First-principles data

compound  symmetry  system  method  mean distance to the nearest neighbour [Å]  distance between the film's outermost nuclei [Å]  shortest distance between two atoms [Å]
WMo  Pmmm  (001) surface, 4.4 Å film  PBEsol  2.566  2.133  2.566